Computed values

TiSi2 (space group Fddd), free-standing 2.98 nm thick (001) film, with a the shortest axis and c the longest, 14 atomic layers, with 5.1 F atoms/nm² adsorbed in an ordered layer on the top face
functional: r²SCAN
height of F above the film's highest atom: 1.80 Å
shortest distance from adsorbed F to Ti: 1.80 Å